alpha-MgPd3, (001) facet, terminated by 2 Pd, with MgPd beneath and, on the other side, MgPd-terminated, with 2 Pd beneath | r2SCAN meta-GGA | mean surface energy γ 1.60 J/m² | directionally averaged mean tensile surface stress f 1.8 N/m
La8Bi4SbTe3 in R-3m, (10-11) surface, ending in half a plane of La over Bi2SbTe and, on the other side, ending in half a plane of La over Bi2Te2 | r2SCAN+rVV10 | mean surface energy γ 1.26 J/m² | directionally averaged mean tensile surface stress f -0.1 N/m
monoclinic CoSF in No. 10, (001) facet, S-terminated, with Co beneath and, on the other side, F-terminated, with Co beneath | r2SCAN meta-GGA | mean surface energy γ 0.45 J/m² | directionally averaged mean tensile surface stress f 0.9 N/m
hexagonal GdAgGe in No. 189, (10-10) facet, Ag-terminated, with Ge beneath and, on the other side, GdAgGe-terminated, with Ag beneath | r2SCAN meta-GGA | mean surface energy γ 1.37 J/m² | directionally averaged mean tensile surface stress f 0.8 N/m